First-principles data

C15b Laves phase SnCu₄Mg, pressure: 4 GPa
functional: DFT-PBEsol
computed band gap: 0.00 eV